First-principles data

## Gd<sub>2</sub>CdSe<sub>4</sub> in I-42d
r2SCAN results
ρ<sub>calc</sub>: 6.15 g cm⁻³
energy above the lowest-energy combination of other phases: 45 meV per atom
atomisation energy per atom: 4.45 eV/atom
measured: Gd2CdSe4 (Th3P4 type, I-43d): density = 6.94 g/cm³

## SrPdF<sub>6</sub> in R-3
r2SCAN+rVV10 results
B<sub>0</sub>: 30 GPa